First-principles data

Calculations on the O in-diffusion saddle point for the mixed Co–Si termination of CoSi2(110) (1.2 O atoms per nm², between the lowest-energy surface and subsurface (depth ≤ 2.15 Å) sites) with rev-vdW-DF2 yield an O vibrational frequency (lower of two transverse modes, frozen lattice) of 384 1/cm and an O vib. freq. (fixed host, higher of 2 modes ⊥ to path) of 701 1/cm.

Calculations on an interstitial O atom in the subsurface layers of the Co/Si-terminated CoSi(100) slab (8 O* per cell, areal density 10.3 nm⁻², weakest-binding one moved to its minimum-energy site in the first 2.15 Å under the surface, other O* staying adsorbed) with rev-vdW-DF2 yield a ν_min(O) (lowest of 3 modes, fixed host) of 416 1/cm, an O local vibrational mode (LVM) frequency, middle of three, host frozen of 524 1/cm and a vibrational wavenumber of O in the frozen host (highest of its three modes) of 682 1/cm.

Calculations on an extra O atom in amorphous ZrB2 (in one cell, at the most stable site, with nearby atoms Zr 2.15, Zr 2.16, Zr 2.16, Zr 2.30, Zr 2.49 Å away) with r2SCAN (remark: a most stable site has a host atom moved to another place, and a lower one may have been missed; a learned potential made the glass) yield an oxygen vibrational wavenumber in the fixed host (lowest of three modes) of 305 1/cm, a vibrational wavenumber of O in the frozen host (intermediate of three modes) of 455 1/cm and a vibrational frequency ν_max of O (highest of 3 modes, fixed host) of 528 1/cm.